First-principles data

Crystal & Symmetry & System & Theory & Result & lab value \\
\hline
3R-tungsten disulfide & R3m & - & HSE06@PBE & calculated lowest direct band-gap energy E_dir 2.516 eV & smallest direct gap = 2.06 eV (3R, 77 K, A exciton transition energy, exciton binding not added) \\
GeSi2N4 & P2_1/m & -1.2% isotropic strain within the (001) plane & PET-MAD-S 1.6 (machine-learned potential) & E(ε) − E(0) 4.146 meV/atom; half-trace of the in-plane stress tensor (compression negative) -5.198 GPa & - \\
InGaPAs & R3m & +2.4% isotropic strain within the (0001) plane & DFT (PBEsol) & E(ε) − E(0) 10.78 meV/atom; half-trace of the in-plane stress tensor (compression negative) 3.014 GPa & - \\
cubic Sc2O3 & Ia-3 & - & DFT-LDA & calculated lowest direct band-gap energy E_dir 3.774 eV & band gap = 6.0 eV (cubic) \\
ruthenium(IV) oxide & P4_2/mnm & ε_[001] = -1%, uniaxial & optB88-vdW & lowest optical phonon frequency at Γ (imaginary shown as negative) 159.9 cm⁻¹ & - \\
Al4AsSb3 & Amm2 & - & PET-OMAD-S (machine-learned potential) & mean atomic volume 27.5 Å³ per atom & - \\
Pb3ZrTi2O9 & Cm & +0.5% biaxial strain in the (001) plane & DFT (PBEsol) & unit-cell edge length a 10.12 angstrom; lattice constant b 5.640 angstrom; unit-cell parameter c 6.950 angstrom; crystal density 7.981 g cm⁻³; ⟨dNN⟩ 2.015 angstrom; smallest first-neighbour distance of zirconium 1.969 angstrom & - \\
Pb2SrCaTi4O12 & I4/mmm & - & DFT-LDA & mean atomic volume 11.5 Å³ per atom & - \\